r²SCAN run on Y3ScAl4 (space group P4/mmm), (110) surface, 7.4 Å film finished: workfunction = 3.72 eV
vdW-DF-cx run on tetragonal Rb3PtH5 (space group P4/mbm, tetragonal), Ga_Pt center, 1 out of 4 finished: net spin magnetic moment per cell = 0.997 μ_B, highest spin moment of any atom = 0.077 μ_B
HSE run on Ga3AlP3As (space group Pmm2), Ge substituting for Ga (site 3 of 3), 1 in 12 finished: computed largest energy gap near the Fermi level = 1.562 eV, computed HOMO-LUMO gap = 0.000 eV
rMS-RPBEl run on Al2MoW4 (space group R-3m) finished: computed band-gap energy = 0.00 eV
r2SCAN+rVV10 run on triclinic Rh3Ga5 (space group P-1, triclinic), Al_Ga center (site 2 of 5), 1 out of 20 finished: DOS within ~0.4 eV of EF = 0.262 states/eV per atom
DFT-LDA run on orthorhombic Zr2Co2Al (space group Immm, orthorhombic) finished: DOS within ~0.2 eV of EF = 0.957 states/eV per atom
GGA-PBEsol run on cubic Hf3ZrCN3 (space group Pm-3m, cubic), V_C^{×} center, 32 atoms per supercell, pure elements as reference finished: formation energy E_f = 1.85 eV
MACE-MPA-0 (machine-learned potential) run on orthorhombic Mg5MnPt6 (space group Immm, orthorhombic), V_Pt^{×} center (next to 6 Mg, 2 Mn and 4 Pt), 24 atoms per supercell, pure elements as reference finished: formation energy E_f = 1.88 eV
r²SCAN run on rhombohedral Na2SrSnI6 (space group R3, rhombohedral), V_Sr^{×} center, 40-site supercell finished: net spin magnetic moment per cell = 2 μ_B, highest spin moment of any atom = 0.149 μ_B
HSE run on SrSnS2 (space group P21/m), (100) surface, 12.6 Å film finished: EA = 3.32 eV
r²SCAN run on Nb2MoSe6 (space group P-1), neutral Nb-on-Mo antisite, 36-atom cell, from the pure elements (remark: doubtful: it includes the strain energy of another functional's geometry) finished: formation energy E_f = -0.97 eV
r²SCAN run on tetragonal Ti3Cu (space group P4/mmm, tetragonal), (110) surface, 6.1 Å thick finished: DOS within ~0.2 eV of EF = 1.522 states/eV per atom
LAK run on tetragonal palladium sulfide (space group P42/mmc, tetragonal) finished: computed HOMO-LUMO gap = 0.018 eV
MS1 run on tetragonal FeAl3Si2 (space group I4cm, tetragonal), Co_Fe center, 1 out of 4 finished: DOS within ~0.4 eV of EF = 0.231 states/eV per atom
HSE run on tetragonal Ta3Mo3C4 (space group P4mm, tetragonal), (110) surface, 8.8 Å thick finished: workfunction = 3.84 eV
PET-OMAD-S (machine-learned potential) run on tetragonal MgY2Cu2 (space group P4/mbm, tetragonal), (100) surface, 3.8 Å thick finished: surface energy γ = 1.17 J/m2
HSE run on monoclinic BaSrPtO3 (space group C2/m, monoclinic), (100) surface, 6.5 Å thick finished: EA = 0.98 eV
r²SCAN run on orthorhombic RuPd5GeSi2 (space group Amm2, orthorhombic), V_Pd^{×} center (site 1 of 3), 36-site supercell finished: mean radial displacement of the defect's first coordination shell (positive outward) = -0.123 Å, maximum displacement of a host atom from its unrelaxed position = 0.822 Å
r²SCAN run on tetragonal Ti2V2GeSi (space group P4mm, tetragonal), Ge_Ti^{×} center (next to 4 Ge and 1 Si), 24 atoms per supercell, pure elements as reference finished: formation energy E_f = 3.79 eV
GGA-PBEsol run on rhombohedral LaNiAl4Ge2 (space group R-3m, rhombohedral) finished: ΔEf = -0.52 eV atom⁻¹
r²SCAN run on tetragonal Pt4Si (space group P4/nmm, tetragonal) finished: a = 3.951 Å, length of lattice vector c = 9.857 Å
GGA-PBEsol run on monoclinic Si4CSn3 (space group Cm, monoclinic) finished: ΔEf = 0.25 eV atom⁻¹
vdW-DF2 run on InNiF6 (space group R-3) finished: computed largest energy gap near the Fermi level = 0.666 eV, computed HOMO-LUMO gap = 0.000 eV
BEEF-vdW run on orthorhombic Pd3S (space group Cmcm, orthorhombic), Br_S center, 1 out of 8 finished: DOS within ~0.4 eV of EF = 0.555 states/eV per atom
r2SCAN+rVV10 run on RuRhCoAl (space group P3m1), (11-20) surface, 4.1 Å film finished: magnetic moment per atom = 0.92 μB/atom
PET-OMat-S (machine-learned potential) run on tetragonal FeCoPdNi (space group P4mm, tetragonal), (110) surface, 5.4 Å thick finished: surface energy γ = 2.02 J/m2
GGA-PBEsol run on orthorhombic BaPtAl2 (space group Cmcm, orthorhombic) finished: cell volume per atom = 23.7 Å³ per atom
HSE run on tetragonal NaPoSe2 (space group I41/amd, tetragonal), (101) surface, 5.3 Å thick (remark: doubtful: it includes the strain energy of another functional's geometry) finished: surface energy γ = 0.27 J/m2
HSE run on tetragonal YRh2Ga2 (space group P4/nmm, tetragonal), (100) surface, 8.4 Å thick finished: workfunction = 3.90 eV
GGA-PBEsol run on Ag2MnSiS4 (space group I-42m) finished: compression modulus = 71 GPa
HSE run on Nb6WPt (space group I4/mmm), (100) surface, 4.6 Å film finished: computed band-gap energy = 0.00 eV
HSE run on tetragonal strontium hafnate (space group I4/mcm, tetragonal), Au_Hf center, 1 out of 8 (remark: doubtful: the run may have ended in a false, metastable or unconverged electronic or spin state) finished: computed largest energy gap near the Fermi level = 2.172 eV, computed HOMO-LUMO gap = 0.000 eV, net spin magnetic moment per cell = 0.500 μ_B, highest spin moment of any atom = 0.223 μ_B [experimental value: undoped SrHfO3 (cubic perovskite, Pm-3m): band gap = 6.1 eV]